Computed values

hybrid DFT (HSE06) gives PbBiO2I [I4mm] a calculated band gap of 2.63 eV. Experiment gives PbBiO2I (I4/mmm) an optical gap of 1.92 eV (powder, diffuse reflectance).